DFT results

DD-PBE0 on HSE06 geometries predicts that P on C's site next to interstitial H in 4H-SiC (space group P63mc) (4H polytype, charge +1, spin 1/2, on the hexagonal site of C, about Cs symmetry, nucleus: P with 1 H at 1.72 Å and 4 Si at 2.15 to 2.18 Å, part of the defect, 1.72 Å from the atom with the most spin) (remark: this charge is never the stable one; the isotropic part lacks core polarization) has an isotropic component of the phosphorus-31 hyperfine tensor of 132 MHz and a ³¹P anisotropic hyperfine coupling constant b (A∥ = a + 2b) of 19.7 MHz.

PBEsol on HSE06 geometries predicts that P on Si's site next to a vacancy of Si in zinc-blende SiGe (space group F-43m) (an ordered alloy, charge 0, spin 1/2, about C1 symmetry, nucleus: P with 4 Ge at 2.38 to 2.44 Å, part of the defect, 4.58 Å from the atom with the most spin) (remark: the ground state is unsure; the isotropic part lacks core polarization; in a test radical the isotropic part was over 25% off the all-electron value) has an isotropic component of the phosphorus-31 hyperfine tensor of 7.79 MHz and a ³¹P anisotropic hyperfine coupling constant b (A∥ = a + 2b) of 1.37 MHz.

r²SCAN on HSE06 geometries predicts that O on P's site in zinc-blende InP (space group F-43m) (charge 0, spin 1/2, about Td symmetry, nucleus: P with 4 In at 2.56 Å, 7.23 Å from the atom with the most spin, mean of 12 alike, the lower in isotropic coupling's size of 2 such) (remark: the isotropic part lacks core polarization) has an isotropic component of the phosphorus-31 hyperfine tensor of 3.30 MHz and a ³¹P anisotropic hyperfine coupling constant b (A∥ = a + 2b) of 0.30 MHz.

DD-PBE0 on HSE06 geometries gives P on O's site in alpha-Al2O3 (space group R-3c) (charge 0, spin 1/2, about C2 symmetry, nucleus: P with 4 Al at 2.12 to 2.24 Å, part of the defect and with the most spin) (remark: the isotropic part lacks core polarization) an isotropic component of the phosphorus-31 hyperfine tensor of 102 MHz and a ³¹P anisotropic hyperfine coupling constant b (A∥ = a + 2b) of 272 MHz.

DFT-HSE06 gives P on Si's site next to interstitial H in α-quartz SiO2 (space group P3221) (charge -1, spin 1/2, about C1 symmetry, nucleus: P with 1 H at 1.44 Å and 4 O at 1.67 to 1.77 Å, part of the defect and with the most spin) (remark: this charge is never the stable one; the isotropic part lacks core polarization) an isotropic component of the phosphorus-31 hyperfine tensor of 2547 MHz and a ³¹P anisotropic hyperfine coupling constant b (A∥ = a + 2b) of 150 MHz.

PBEsol on HSE06 geometries predicts that the point defect V_P in gallium phosphide (charge +2, spin 1/2, about C3v symmetry, nucleus: P with 4 Ga at 2.31 to 2.39 Å, 2.31 Å from the atom with the most spin, mean of 3 alike) (remark: this charge is never the stable one; the isotropic part lacks core polarization; in a test radical the isotropic part was over 25% off the all-electron value) has an isotropic component of the phosphorus-31 hyperfine tensor of 1.00 MHz and a ³¹P anisotropic hyperfine coupling constant b (A∥ = a + 2b) of 5.14 MHz.

DD-PBE0 on HSE06 geometries predicts that the point defect P_O in IGZO (space group P2/m) (Ga and Zn ordered in rows, charge +2, spin 1/2, on the O site with 2 Ga and 2 Zn at a mean 2.03 Å, about C1 symmetry, nucleus: P with 1 O at 1.61 Å, 1 Zn at 2.30 Å and 2 Ga at 2.32 Å, part of the defect and with the most spin) (remark: this charge is never the stable one; the isotropic part lacks core polarization) has an isotropic component of the phosphorus-31 hyperfine tensor of 105 MHz and a ³¹P anisotropic hyperfine coupling constant b (A∥ = a + 2b) of 209 MHz.

DFT-HSE06 gives the H_i–P_Si pair in beta-silicon nitride (charge +1, spin 1/2, about C1 symmetry, nucleus: P with 4 N at 1.65 to 1.66 Å, part of the defect, 3.11 Å from the atom with the most spin) (remark: this charge is never the stable one; the isotropic part lacks core polarization) an isotropic component of the phosphorus-31 hyperfine tensor of 1.85 MHz and a ³¹P anisotropic hyperfine coupling constant b (A∥ = a + 2b) of 1.56 MHz.